Computed values

a learned potential predicts that Hf₆W₃Mo₂Re₆Zn [C2] (pair: Re W) has a cost of the cheapest exchange of two atoms by a learned potential, in cells that it relaxed and DFT didn't of 0.00 eV and a height of the lowest other order in the smallest cells, or in any if it lies clearly below the crystal, by a learned potential, in cells that it relaxed and DFT didn't of 0.0 meV per atom. a learned potential gives Hf₉PdZn₃Pb [Amm2] (pair: Pb Zn) a cost of the cheapest exchange of two atoms by a learned potential, in cells that it relaxed and DFT didn't of -0.05 eV and a height of the lowest other order in the smallest cells, or in any if it lies clearly below the crystal, by a learned potential, in cells that it relaxed and DFT didn't of 15 meV per atom. a learned potential gives W3TeS5 [Cm] (pair: S Te) a cost of the cheapest exchange of two atoms by a learned potential, in cells that it relaxed and DFT didn't of -0.11 eV and a height of the lowest other order in the smallest cells, or in any if it lies clearly below the crystal, by a learned potential, in cells that it relaxed and DFT didn't of -1 meV per atom. a learned potential gives YCoNi3B [P6/mmm] (pair: Co Ni) a cost of the cheapest exchange of two atoms by a learned potential, in cells that it relaxed and DFT didn't of -0.23 eV and a height of the lowest other order in the smallest cells, or in any if it lies clearly below the crystal, by a learned potential, in cells that it relaxed and DFT didn't of -34 meV per atom. a learned potential predicts that Ag₄Zn₄Sn₃O₁₂ [R3m] (pair: Sn Zn) has a cost of the cheapest exchange of two atoms by a learned potential, in cells that it relaxed and DFT didn't of 1.90 eV and a height of the lowest other order in the smallest cells, or in any if it lies clearly below the crystal, by a learned potential, in cells that it relaxed and DFT didn't of 131 meV per atom.